Simulation summary

r²SCAN run on tetragonal BiCmV2O8 (space group No. 119) finished: mean Bader basin volume (Bi) = 16.2 Å³, mean Bader basin volume (Cm) = 16.4 Å³, mean Bader basin volume (V) = 7.5 Å³, mean Bader basin volume (O) = 15.5 Å³
r²SCAN run on monoclinic Ir6CoV3 (space group No. 11) finished: mean Bader basin volume (V) = 8.7 Å³, mean Bader basin volume (Co) = 10.1 Å³, mean Bader basin volume (Ir) = 16.5 Å³
r²SCAN run on BaPtZn2Sn (space group I4mm) finished: mean Bader basin volume (Ba) = 25.8 Å³, mean Bader basin volume (Pt) = 28.0 Å³, mean Bader basin volume (Zn) = 17.1 Å³, mean Bader basin volume (Sn) = 28.2 Å³
r2SCAN+rVV10 run on C6H2K2N2O4 (space group Pnma) finished: mean Bader basin volume (K) = 18.5 Å³, mean Bader basin volume (C) = 7.3 Å³, mean Bader basin volume (O) = 16.6 Å³, mean Bader basin volume (N) = 14.8 Å³, mean Bader basin volume (H) = 5.4 Å³
r²SCAN run on MoO3 (space group Pc) finished: mean Bader basin volume (Mo) = 9.0 Å³, mean Bader basin volume (O) = 14.8 Å³
r²SCAN run on SrAg9Zn3 (space group C2/m) finished: mean Bader basin volume (Sr) = 18.6 Å³, mean Bader basin volume (Ag) = 19.4 Å³, mean Bader basin volume (Zn) = 14.4 Å³
r²SCAN run on monoclinic NbCa3O6 (space group No. 14) finished: mean Bader basin volume (Ca) = 11.7 Å³, mean Bader basin volume (Nb) = 8.8 Å³, mean Bader basin volume (O) = 14.8 Å³
r²SCAN run on monoclinic RhScLa2O6 (space group No. 14) finished: mean Bader basin volume (La) = 17.8 Å³, mean Bader basin volume (Sc) = 8.0 Å³, mean Bader basin volume (Rh) = 11.5 Å³, mean Bader basin volume (O) = 12.2 Å³
r²SCAN run on tetragonal RuNiSrB2 (space group No. 119) finished: mean Bader basin volume (Sr) = 18.6 Å³, mean Bader basin volume (Ni) = 12.6 Å³, mean Bader basin volume (Ru) = 17.7 Å³, mean Bader basin volume (B) = 13.2 Å³
r²SCAN run on tetragonal Au4Cs5F (space group No. 79) finished: mean Bader basin volume (Cs) = 39.8 Å³, mean Bader basin volume (Au) = 51.0 Å³, mean Bader basin volume (F) = 21.2 Å³
r²SCAN run on hexagonal Sn3Pt2Sc3 (space group No. 189) finished: mean Bader basin volume (Sc) = 11.0 Å³, mean Bader basin volume (Pt) = 25.8 Å³, mean Bader basin volume (Sn) = 26.1 Å³
r2SCAN+U run on trigonal Ni2SrTl3F9 (space group No. 164) finished: mean Bader basin volume (Tl) = 26.8 Å³, mean Bader basin volume (Sr) = 16.1 Å³, mean Bader basin volume (Ni) = 8.7 Å³, mean Bader basin volume (F) = 13.6 Å³